Simulation summary

Al1 Fe1 N2 (space group I4̄2d, #122)
functional: DFT-r2SCAN
atomic volume: 10.8 A^3/atom

F6 Li3 U1 (space group Cmcm, #63)
functional: r2SCAN+U
K_0: 83 GPa

SmLu3Al2O9 (space group P21/c)
functional: DFT-r2SCAN
remark: 4f levels left out
calculated electronic band gap: 4.64 eV

Li2AuAlAs2 (space group Pna21), (001) surface, another cut
functional: DFT-r2SCAN
remark: may be polar
E_surf: 0.56 J m-2

AgCu2TaSe4 (space group P-42m)
functional: r2SCAN+rVV10
K_0: 34 GPa

N8 Sc5 Zr3 (space group R3̄m, #166)
functional: isotropic Eliashberg theory in r2SCAN
T_c (isotropic Migdal–Eliashberg): 0.4 K

Ca4CrRhV2O12 (space group P-1)
functional: HSE06, on the structure from r2SCAN+U, of the electrons alone, at long wavelengths
n: 2.614
refractive index anisotropy (Δn): 0.031

rhombohedral potassium metaniobate
functional: at 0 K, r2SCAN
largest linear electro-optic coefficient at constant strain: 40.38 pm/V
max. n³r^S/ε (ε parallel to the field): 14.57 pm/V
maximum clamped electro-optic figure of merit n³r: 426.0 pm/V